{"compound": "a-SiO2 with an OH site density of 4.1 sites/nm²", "system": "reaction O-H* + Mo(NtBu)2(NMe2)2 → O-Mo(NtBu)2(NMe2)* + HNMe2 (Mo(NtBu)2(NMe2)2 = bis(tert-butylimido)bis(dimethylamido)molybdenum) at a full inhibitor layer of butylphosphonic acid (bound by BuPO3H2 + OH* → PC4H10O3* + H2O; 3.4 per nm²), less one molecule per cell,, A = 1.45 nm² per cell", "method": "optB88-vdW//r2SCAN+rVV10", "remark": "not checked against measurements; a lower path may exist; one patch of a glass that a learned potential made; the slab has a lower form", "transition-state energy (relative to the separated reactants) [eV]": -0.69, "activation barrier (from the adsorbed state) [eV]": 0.89}
{"compound": "a-Si3N4 slab terminated by NH2 (4.3 nm⁻²) and NH (4.3 nm⁻²)", "system": "reaction Ru(tmm)(CO)3 → Ru(tmm)(CO)2* + CO (Ru(tmm)(CO)3 = tricarbonyl(trimethylenemethane)ruthenium) at a full inhibitor layer of 1,2,4-triazole (bound by triazole + NH2* → C2H2N3* + NH3; 3.4 per nm²), less one molecule per cell,, A = 1.16 nm² per cell", "method": "r2SCAN+rVV10", "remark": "not checked against measurements; its edge-sharing tetrahedra may be unusually reactive; one patch of a glass that a learned potential made; the slab has a lower form", "transition-state energy (relative to the separated reactants) [eV]": 1.24, "activation barrier (from the adsorbed state) [eV]": 2.05, "shift of the transition-state energy by the inhibitor (inhibited less uninhibited surface, each at its best site) [eV]": 0.32, "reaction energy (from the separated reactants to the adsorbed products) [eV]": 0.53, "reaction energy (from the separated reactants to the separated products) [eV]": 0.80}
{"compound": "a-Al2O3 with an OH site density of 7.2 sites/nm²", "system": "reaction O-[C2H5]* + MoCl5 → O-MoCl4* + [C2H5]Cl at a full inhibitor layer of iodoethane (bound by EtI + H* → C2H5* + HI; 4.5 per nm²), less one molecule per cell,, A = 1.11 nm² per cell", "method": "r2SCAN+rVV10", "remark": "not checked against measurements; one patch of a glass that a learned potential made; the slab has a lower form", "transition-state energy (relative to the separated reactants) [eV]": 0.31, "activation barrier (from the adsorbed state) [eV]": 1.03, "reaction energy (from the separated reactants to the adsorbed products) [eV]": -2.14, "reaction energy (from the separated reactants to the separated products) [eV]": -1.77}
{"compound": "clean Ru(0001)", "system": "reaction [C5H6O2]H* + Ta(NMe2)5 → [C5H6O2]Ta(NMe2)4* + HNMe2 (Ta(NMe2)5 = pentakis(dimethylamido)tantalum) at a full inhibitor layer of acetylacetone (enol) (bound by Hacac → C5H7O2* + ½ H2; 2.5 per nm²), A = 1.57 nm² per cell", "method": "r2SCAN+rVV10", "remark": "not checked against measurements; from a constrained structure, not a true saddle", "transition-state energy (relative to the separated reactants) [eV]": 0.03, "activation barrier (from the adsorbed state) [eV]": 1.10}